formula; symmetry; method; remark; mixing energy relative to Sn2Ge5Si and Sn2Ge5C in the Cm structure [meV/atom]
CGe10SiSn4; No. 1; HSE06; doubtful: it includes the strain energy of another functional's geometry; 10.09